When solid W(C11H14)(CO)3 (C11H14 has SMILES CC1Cc2ccccc2C1C) (molecular crystal, space group P212121, 4 formula units per primitive cell, hypothetical packing copied from the Cr analogue) is calculated with r²SCAN-D4//rev-vdW-DF2 (remark: the same calculation in rev-vdW-DF2 missed its lab check on differences between like compounds), the ΔE<sub>sub</sub> (static, no vibrations) is 115.6 kJ/mol, the Δ<sub>sub</sub>H at 298 K (approximated by static Δ<sub>sub</sub>E − 2RT) is 110.6 kJ/mol and the ΔE<sub>disp</sub> (D4 part of the static sublimation energy) is 59.5 kJ/mol. When Ta(NH<sub>2</sub>)Br(ads) → Ta(NH)Br(ads) + H(ads) on ε-TaN(10-11) (N termination) is calculated with rev-vdW-DF2 (remark: this method missed its lab check), the activation energy (E<sub>a</sub>) relative to the adsorbed reactant state is 0.87 eV. When Si–N bond cleavage by aqueous H<sub>2</sub>PO<sub>4</sub>⁻ in the silicon nitride cluster model Si(NH<sub>2</sub>)<sub>2</sub>F-NHSiH<sub>3</sub> (3 additional explicit water molecules, 1 M etchant, associative mechanism) is calculated with LC-ωPBE-D3(BJ)/SMD//B3LYP-D4 (remark: this method missed its lab check; the change with temperature is unreliable; probably overstates the barrier, as another protonated group would leave first; rough, as its top isn't a saddle; ωB97M-V's Si-N barriers are far below those from measured etch rates), the log10 of the Eyring rate constant per bond (s⁻¹) at 80 °C and 1 M etchant is 4.9 and the log10 of the Eyring rate constant per bond (s⁻¹) at 160 °C and 1 M etchant is 6.7. We ran scalar-relativistic r²SCAN on a two-atom system of uncharged S and Sc in free space (for the lowest-energy unrestricted determinant found) and found that its net number of unpaired electrons at 0.45 Å is 1, its net number of unpaired electrons at 0.5 Å is 1, its net number of unpaired electrons at 0.6 Å is 3, its net number of unpaired electrons at 0.7 Å is 5, its net number of unpaired electrons at 0.8 Å is 3 and its net number of unpaired electrons at 0.9 Å is 3. We ran PBEsol on the Cu<sub>Ir</sub> defect in Ir (remark: this method missed its lab check) and found that its defect relaxation volume is -1.9 Å^3, its dE_f/dε for biaxial strain in the (111) plane, tension positive is 68 meV/% and its dE_f/dε (uniaxial stress ∥ [100], tensile ε > 0) is 20 meV/%. When the reaction OH* + BuSH → SBu* + H2O (BuSH = butanethiol) on TiN(111) capped by 1 ML O in the next-layer N positions, with one in three O bearing H (cell footprint 0.93 nm²) is calculated with optB88-vdW//r²SCAN+rVV10 (remark: not checked against measurements), the reaction energy from the separated reactants to the separated products is 0.26 eV. We ran PBEsol at r²SCAN's lattice on the H<sub>i</sub>-Zn<sub>Ga</sub> associate in GaInO<sub>4</sub>Zn (P2/m, #10) (Ga and Zn ordered in rows, charge 0, Cs symmetry, local vibrational mode: the highest of 3, mainly a stretch of O-H) (remark: rough, as the stretch pulls hard on its neighbours) and found that its harmonic wavenumber is 3289 1/cm. When NHN adsorbed on Pt(111) is calculated with RPBE//rev-vdW-DF2 (remark: the same calculation in rev-vdW-DF2 missed its lab check), the E<sub>f</sub> (vs. NH<sub>3</sub>(g), H<sub>2</sub>(g)) is 2.59 eV.